{"compound": "Ag at the Cu(111)/α-Al2O3(0001) coincidence interface with Al-terminated α-Al2O3", "system": "one solute atom per 0.72 nm², matched at 13:4 surface cells, rotated by 13.9°, Al2O3 strained by -4.2% and -4.2%", "method": "RPBE", "remark": "not checked against measurements; an idealized interface, with no sites tried inside the Al2O3; the cell's two interfaces act on each other across the thin layer", "segregation energy from a substitutional site in bulk Cu (negative if bound) (most stable site) [eV]": -0.56}
{"compound": "carbon", "space_group": "Fd-3m", "system": "titanium on a lattice site (Ti_{C}), neutral, 1e20 defects/cm³", "method": "PBEsol (partly with r²SCAN force constants) + T-matrix and Boltzmann transport", "remark": "the same calculation in r2SCAN missed its lab check; from a small supercell, whose images affect the defect strongly", "lattice thermal conductivity at 300 K (free paths limited by boundaries to 20 nm) [W/(m K)]": 60.4, "lattice thermal conductivity at 300 K (free paths limited by boundaries to 100 nm) [W/(m K)]": 149, "lattice thermal conductivity at 300 K (free paths limited by boundaries to 1000 nm) [W/(m K)]": 271}
{"compound": "polar Pca2₁ HfO2 containing Mg on 6.25% of cation sites together with compensating O-site vacancies on 3.12% of O sites", "system": "(001) film at +2% biaxial strain, one quasi-random Hf30Mg2O62 cell, single domain, axis 1 the long one and 3 along the polarization as counted from fluorite", "method": "r²SCAN+rVV10", "remark": "not checked against measurements", "piezoelectric constant d33,f of a clamped film (along its normal) [pm/V]": -3.78}
{"compound": "the gas-phase dissociative ionization e⁻ + BH(NH2) → B(NH2)⁺ + H + 2 e⁻", "method": "CCSD(T)//ωB97X-D3(BJ)", "remark": "not checked against measurements", "thermochemical threshold energy at 0 K [eV]": 11.96}
{"compound": "freestanding ZrO2 membrane with (010) faces and 6 cation layers, derived from the monoclinic P21/c polymorph", "system": "with 1 HF taken up on each face per 27 Å² cell", "method": "r²SCAN on r²SCAN+rVV10 geometries", "remark": "not checked against measurements; sensitive to the arrangement of H", "magnitude of the difference between its faces' vacuum levels [eV]": 0.00}
{"compound": "the aqueous cleavage of the Si-N bond of Si(NHSiH3)2F-NHSiH3 (a cluster model of silicon nitride) by HF with H3O⁺", "system": "3 further explicit waters, etchant at 1 mol/L, its parts already together, associative path", "method": "PBE0-D3(BJ)/SMD//B3LYP-D4", "remark": "this method missed its lab check; the change with temperature is unreliable; ωB97M-V's Si-N barriers are far below those from measured etch rates", "log10 of the Eyring rate per bond in s⁻¹ (80 °C, 1 mol/L of preassociated etchant)": 6.2}
{"compound": "reaction Ru(dmbd)* → Ru(CH3C(CH)C(CH2)CH3)* + H* on Ru(10-11)", "system": "dmbd: 2,3-dimethylbutadiene", "method": "optB88-vdW//rev-vdW-DF2", "remark": "the same calculation in rev-vdW-DF2 missed its lab check", "activation barrier from the adsorbed reactant [eV]": 0.55}
{"compound": "amorphous InGaZnO_x (In/Ga/Zn molar ratio 1/1/2)", "system": "O atom (of a hydroxyl; neighbours In at 2.08 Å (which has 5 O), In at 2.28 Å (4 O), Zn at 2.29 Å (5 O); H at 0.986 Å; 0.99 Å from the defect) at interstitial H (charge -1; as a hydroxyl; nearest metals Zn at 2.3 Å, In at 2.5 Å, In at 2.8 Å, Zn at 2.8 Å and Ga at 3.1 Å)", "method": "r²SCAN ΔSCF", "remark": "a learned potential made the glass; it may ionize in a larger cell; metals trap two of the electrons, and in HSE06 such forms are almost never as stable as charge +1; includes a lasting rearrangement of the glass; without the cell's charged background, about 0.2 eV higher per unit of positive charge", "core-level O 1s binding-energy shift (relative to its element's mean in the defect-free film) [eV]": 1.12}
{"compound": "TiN(111), with a full layer of O in the places of the next N, and H on one O in three versus methylated amorphous SiO2 (a model of SiOCH), with 2.8 Si-CH3 and 1.4 OH per nm²", "system": "initial uptake of bis(ethylcyclopentadienyl)ruthenium after the inhibitor (dimethylamino)trimethylsilane (100 Pa; a layer with a one-molecule gap in each cell wherever it stays, which leaves SiOCH with none), precursor at 10 Pa", "method": "transition-state theory on rev-vdW-DF2//r²SCAN+rVV10 (no better than guessing on published processes)", "remark": "this method missed its lab check on sticking probabilities; first steps on ideal surfaces, not a film's selectivity; one patch of a glass that a learned potential made; the slab may have a lower form; this approach missed its lab check on selectivity; uptake on SiOCH may be too high; uptake on oxidised TiN is rough", "log10 of the uptake rate on oxidised TiN over that on SiOCH (250 °C)": 2.3, "log10 of the uptake rate on oxidised TiN over that on SiOCH (350 °C)": 1.3}
{"compound": "Si–N bond cleavage by OH⁻ at SiF2-NH in the SiF2NH(SiH2NH)2 ring (silicon nitride cluster model) in aqueous solution", "system": "3 further explicit waters, etchant at 1 mol/L, associative path", "method": "ωB97M-V/C-PCM//B3LYP-D4", "remark": "this method missed its lab check; the change with temperature is unreliable; ωB97M-V's Si-N barriers are far below those from measured etch rates", "log10 of the Eyring rate per bond in s⁻¹ (80 °C, 1 mol/L of etchant)": 3.7}
{"compound": "Si2H6 adsorbed at the Ni-terminated (100) face of δ-Ni2Si, with axes b < a < c", "method": "r²SCAN+rVV10//rev-vdW-DF2", "remark": "the same calculation in rev-vdW-DF2 missed its lab check", "adsorption energy (negative if bound) [eV]": -3.45, "formation energy (against SiH4(g) and H2(g)) [eV]": -3.32}
{"compound": "initially bare MgO(100) after substitution of 2.8 O per nm², each by 2 Br", "system": "1.41 nm² cell", "method": "r²SCAN+rVV10", "remark": "a rebuilt layer, which a real surface needn't reach", "highest occupied level of the slab's upper half (relative to vacuum) [eV]": -7.24, "lowest unoccupied level of the slab's upper half (relative to vacuum) [eV]": -2.78}
{"compound": "wolfram", "space_group": "Im-3m", "system": "freestanding 1.83-nm-thick (111)-oriented thin film, 20 atomic layers, 300 K, current along [1-21]", "method": "r2SCAN meta-GGA", "remark": "not checked against measurements", "ballistic conductance per width (Fermi level shifted by -0.2 eV) [G₀/nm]": 10.2, "ballistic conductance per width (Fermi level shifted by -0.1 eV) [G₀/nm]": 10.8, "ballistic conductance per width (Fermi level shifted by +0.1 eV) [G₀/nm]": 7.88, "ballistic conductance per width (Fermi level shifted by +0.2 eV) [G₀/nm]": 8.29}
{"compound": "zircon-type hafnium(IV) silicate", "system": "molybdenum dopant on a silicon site (Mo_{Si})", "method": "DD-RSH-CAM", "emission width at 300 K (electron capture at charge +1) [eV]": 0.85}
{"compound": "the gas-phase reaction GaMe3 → GaMe2 + Me", "method": "a collision-limit estimate on ωB97M(2)//PBE0-D3(BJ)", "remark": "not checked against measurements", "log10 of an upper bound on the high-pressure rate constant in s⁻¹ (200 °C)": -17.3, "log10 of an upper bound on the high-pressure rate constant in s⁻¹ (300 °C)": -11.1, "log10 of an upper bound on the high-pressure rate constant in s⁻¹ (400 °C)": -6.7}
{"compound": "P-4m2 Si3Ge doped with 1.5×10²¹ cm⁻³ Ga (12.5% of the Ge sites)", "system": "ordered alloy, periodic array of neutral dopants, at the undoped r2SCAN lattice, no spin-orbit coupling", "method": "r2SCAN meta-GGA", "remark": "not checked against measurements", "Fermi level below the valence band edge (undoped host with as many holes in rigid bands) [eV]": 0.430, "density of states at the Fermi level (undoped host with as many holes in rigid bands) [per eV per cm³]": 5.9e+21}